crystal & symmetry & case & method & remark & result \\
\hline
2H beta-CuCNS & - & Ta$_{Cu}$ defect, 1-in-8 replacement & PBEsol & doubtful: the moment doesn't fit the electron count, so bands are partly filled on this k-mesh & theoretical HOMO-LUMO energy gap ΔE$_{HL}$ 0.000 eV \\
NaCdAs & F$\bar{4}$3m & Hg$_{Cd}$ defect, dopant: Hg, 12.5% & HSE06 & - & theoretical HOMO-LUMO energy gap ΔE$_{HL}$ 0.000 eV \\
Y2LuScO6 & P-6m2 & N substituting for O (next to 3 Lu), 1 in 18 & HSE06 & - & theoretical HOMO-LUMO energy gap ΔE$_{HL}$ 2.634 eV; total magnetization of the cell 1 Bohr magnetons; largest atomic spin magnetic moment 0.678 Bohr magnetons \\
In$_6$N$_3$PAs$_2$ & Cm & P$_{N}^{0}$ defect (site 1 of 3), simulation box of 36 atoms & HSE06 & - & theoretical HOMO-LUMO energy gap ΔE$_{HL}$ 0.031 eV \\